Simulation summary

GGA-PBE gives orthorhombic ScFeCo [Imma, no. 74] a magnetization M of 0.91 μ_B/atom.
HSE gives rhombohedral MnTeO3 [R3c, no. 161] a redshift of the HSE06 gap Eg upon FM alignment of the moments of 0.15 eV and a HSE06 band gap in the ferromagnetic state of 2.49 eV.
PBE0 predicts that monoclinic Ba4Mg3(CO3)6(C2O4) [C2, no. 5] has an average volume per atom of 12.6 Å^3/atom.
r²SCAN gives K3Ca2U3S8 [R-3m] a magnetization M of 0.00 μ_B/atom.
HSE gives LiMgBO3 [P-1] an E_f of -2.61 eV per atom.
r²SCAN gives hexagonal LuNbB4 [P6/mmm, no. 191] an E_f of -0.87 eV per atom.
r²SCAN+rVV10 predicts that trigonal ZnCN2 [P3_121, no. 152] has an E_f of -0.13 eV per atom.
r²SCAN predicts that rhombohedral LiTmAg3Al [R3m, no. 160] has an average volume per atom of 18.9 Å^3/atom.
HSE gives tetragonal Bi3O2S2Cl [I4mm, no. 107] a calculated Eg^dir of 1.25 eV.
GGA-PBE gives K2CoS2 [Ibam] an average volume per atom of 25.9 Å^3/atom.
r²SCAN predicts that MgPt2Zn [I4/mmm] has an average volume per atom of 14.7 Å^3/atom.
r²SCANh predicts that triclinic LaMgBeH7 [P1, no. 1] has an E_f of -0.36 eV per atom.
r²SCAN gives VRe5B2 [Amm2] a density ρ of 17.17 g/cm^3, an energy relative to competing phases of 13 meV atom⁻¹, a cohesive energy per atom of 7.17 eV per atom and a total DOS at the Fermi energy of 0.49 per eV per atom.
r²SCANh predicts that laurionite (Pb(OH)Cl) has a calculated Eg^dir of 4.56 eV, a calculated Eg^SOC of 4.17 eV, a density ρ of 6.14 g/cm^3 and an energy relative to competing phases of -28 meV atom⁻¹. As measured, it has a density of 6.24 g/cm³ (laurionite).
GGA-PBE predicts that cubic WReRuGa [F-43m, no. 216] has a modulus of rigidity of 110 GPa and a Young's modulus of 291 GPa.
r²SCAN predicts that monoclinic Na2EuScO4 [Cm, no. 8] has an average volume per atom of 12.9 Å^3/atom.
HSE gives monoclinic LaCO [C2/m, no. 12] a calculated band gap of 4.38 eV.
r²SCAN predicts that LaCoC2 [Cc] has a density ρ of 6.82 g/cm^3, an energy relative to competing phases of -65 meV atom⁻¹, a cohesive energy per atom of 6.28 eV per atom and a total DOS at the Fermi energy of 0.08 per eV per atom.
r²SCAN predicts that orthorhombic NaTmF4 [Pmn2_1, no. 31] has a density ρ of 6.18 g/cm^3.
r²SCAN+rVV10 predicts that trigonal K2Al2Sb2O7 [P-3m1, no. 164] has a modulus of rigidity of 28 GPa and a Young's modulus of 72 GPa.
r²SCAN predicts that hexagonal Y4Fe4Co12B3C [P-6m2, no. 187] has a density ρ of 7.38 g/cm^3, an energy relative to competing phases of 106 meV atom⁻¹, a cohesive energy per atom of 5.13 eV per atom and a total DOS at the Fermi energy of 0.81 per eV per atom.
r²SCAN gives orthorhombic La2CeO5 [Pnma, no. 62] a density ρ of 7.12 g/cm^3, an energy relative to competing phases of 15 meV atom⁻¹ and a cohesive energy per atom of 6.94 eV per atom.
GGA-PBE gives cubic HoTaOsIr [F-43m, no. 216] an average volume per atom of 17.7 Å^3/atom.
r²SCAN+rVV10 predicts that orthorhombic Sr(OH)2 [Cmc2_1, no. 36] has a calculated Eg^dir of 4.54 eV.
r²SCAN predicts that SrRh3Sn2 [P6/mmm] has an average volume per atom of 20.4 Å^3/atom.
GGA-PBE predicts that orthorhombic ScNiB2 [Pnma, no. 62] has an E_f of -0.63 eV per atom.
the filling of voids (a learned potential's choice of filling) predicts that tetragonal CoF4 [I4_1md, no. 109] (element: Li) has a moles of Li atoms taken up per mole of host formula units of 0.5.
HSE predicts that monoclinic CuMn2Ge2O6(OH)4 [P2_1/c, no. 14] has a calculated Eg^dir of 3.24 eV.
HSE predicts that monoclinic CuNiO2 [C2/m, no. 12] has a highest magnetic moment on any atom of 1.68 μB and a μ_0M_s of 0.00 T.
r²SCAN predicts that trigonal KCoFe3O7 [P3, no. 143] has a μ_0M (r2SCAN) of 0.00 T.
r²SCAN gives monoclinic NaNi2O4 [P2_1/m, no. 11] a calculated band gap of 0.12 eV.
r²SCAN+rVV10 predicts that CoRe2O8 [C2/m] has an average volume per atom of 14.2 Å^3/atom.